{"formula": "t-Hf0.5Zr0.5O2:Y (P42/nmc) with 6.25% Y on the cation sublattice and 1.56% charge-compensating V_O on the O sublattice", "case": "clamped to the polar phase's (001) plane at 0% biaxial strain, in its own lowest orientation, one quasi-random Hf15Zr15Y2O63 cell", "xc": "r2SCAN+rVV10", "remark": "the tetragonal cell is distorted, and is tetragonal only on average", "mean Bader charge of Y [e]": 2.26, "mean Bader charge of Hf [e]": 2.73, "mean Bader charge of Zr [e]": 2.69, "mean Bader charge of O [e]": -1.36}